| crystal | theory | ΔE_ZPE from the free gas to the transition state for permeation [eV] |
|---|---|---|
| free-standing porous graphene (one hexagon of six atoms removed, all 6 edge atoms singly H-terminated) with one N2 molecule on it | r2SCAN+rVV10 | 0.052 |
| single He atom on a freestanding 1H-MoS2 monolayer with one S vacancy in the top surface | r2SCAN+rVV10 | 0.105 |
| one He atom on free-standing graphene with a divacancy | r2SCAN+rVV10 | 0.118 |
| one Ar atom on free-standing graphene with a divacancy whose 4 rim atoms are replaced by O | r2SCAN+rVV10 | 0.042 |